First-principles data

crystal	symmetry	system	theory	result
tetragonal ordered K₀.₇₅Rb₀.₂₅Cl₂F	#139	-	hybrid DFT (HSE06)	computed E_g^dir 4.246 eV; directionally averaged hole effective mass (harmonic mean) 2.365 mₑ
rhombohedral Ca6 N6 O1 W2	#148	at 9 gigapascals	DD-r2SCANH	computed E_g^dir 2.675 eV; optical transition energy (median) 6.729 eV